According to r²SCAN+U+rVV10 and HSE06, CsTi2Cl7 (P2/c) has an ε(0) of 6.
At the HSE06 with spin–orbit coupling level, holes in Ba2AlTaO6 (Fm-3m) shows a thermopower S with 1e+18 carriers/cm³ at 300 K of 736 uV/K, a thermopower S with 1e+19 carriers/cm³ at 300 K of 538 uV/K, a thermopower S with 1e+20 carriers/cm³ at 300 K of 341 uV/K and a thermopower S with 1e+21 carriers/cm³ at 300 K of 159 uV/K.
According to r²SCAN with spin–orbit coupling, electrons in KAu(SO4)2 (C2/c) (remark: The electrons are so heavy that they may hop rather than move in bands, which the calculation assumes) has a thermopower S with 1e+18 carriers/cm³ at 300 K of -766 uV/K, a thermopower S with 1e+19 carriers/cm³ at 300 K of -567 uV/K, a thermopower S with 1e+20 carriers/cm³ at 300 K of -369 uV/K and a thermopower S with 1e+21 carriers/cm³ at 300 K of -172 uV/K.
According to r²SCAN+rVV10 and r²SCAN, TiGeSe4 (Cmc21) has a single-crystal elastic constant C11 of 126 GPa, a single-crystal elastic constant C12 of 15.5 GPa, a single-crystal elastic constant C13 of 16.6 GPa, a single-crystal elastic constant C22 of 32.2 GPa, a single-crystal elastic constant C23 of 16.2 GPa and a single-crystal elastic constant C33 of 85.9 GPa.
At the r2SCAN level, BaCuP (P-6m2) (at 300 K) shows a 50% thermal conductivity accumulation frequency at 100 nm grain size of 67 cm^-1 and a 90% thermal conductivity accumulation frequency at 100 nm grain size of 123 cm^-1.
At the r2SCAN level, B2SO6 (Ibam) (remark: without LO-TO splitting) shows a highest-frequency Γ mode without LO–TO splitting of 1331 cm^-1.
At the r²SCAN+U and HSE06 level, Ni2ZrSnO6 (R3) shows a single-crystal elastic constant C15 of -1.6 GPa.
According to r²SCAN with spin–orbit coupling, electrons in In2Te2Se (Cc) has a thermopower S with 1e+18 carriers/cm³ at 300 K of -258 uV/K, a thermopower S with 1e+19 carriers/cm³ at 300 K of -100 uV/K, a thermopower S with 1e+20 carriers/cm³ at 300 K of -71 uV/K and a thermopower S with 1e+21 carriers/cm³ at 300 K of -44 uV/K.